First-principles data

At the sX-LDA level, the (100) surface plane of Mg2Si (P4/nmm) (10.3 Å film) (remark: doubtful: it includes the strain energy of another functional's geometry) shows an E_surf of 0.86 J/m^2.

At the SCAN+rVV10 level, Ta2NbW2Mo4 (C2/m) shows a DOS near EF (about ±0.2 eV) of 0.421 states/eV per atom.

At the HISS level, a neutral Sr antisite on the La site (site 2 of 3) in SrLa3Au4 (P4/mmm) (32-atom cell) shows a DOS near EF (about ±0.4 eV) of 0.593 states/eV per atom.

At the DFT-PBEsol level, a neutral O self-interstitial in delafossite YbAgO2 (28-atom cell) shows a DOS near EF (about ±0.4 eV) of 2.936 states/eV per atom.

At the mBEEF level, the (010) surface plane of CsRbO2Cl (Cm) (7.3 Å film) (remark: doubtful: the cells may differ in a second way, such as a distortion that only some of them made, so their differences needn't come from the stated change) shows a work function Φ of 4.16 eV.

According to HSE06+D3(BJ), HfNiSb (Pmma) has a theoretical energy band gap of 0.00 eV.

At the HISS level, Sr2Zn3Ga4Ge (P-4m2) shows a DOS near EF (about ±0.4 eV) of 0.273 states/eV per atom.

At the N12 level, a substitutional Tl impurity at the Hg site in AgHg2GaSe4 (I-42m) (1 in 8) shows a substitution energy of 0.32 eV.

At the DFT-HSE06 level, the (100) surface plane of Co3NiSiGe (Pmn21) (3.7 Å film) (remark: doubtful: it includes the strain energy of another functional's geometry) shows an E_surf of 1.26 J/m^2.

According to DFT-r2SCAN, the (100) surface plane of Zr4RhGa (I422) (9.9 Å film) has a DOS near EF (about ±0.2 eV) of 0.957 states/eV per atom.

At the DFT-PBEsol level, the (110) surface of RuRh2Pt (P4mm) (5.7 Å film) shows a DOS near EF (about ±0.2 eV) of 1.385 states/eV per atom.

According to DFT-r2SCAN, the (11-20) surface of KScSe2 (R-3m) (9.9 Å film) has an E_vac − E_CBM of 2.91 eV.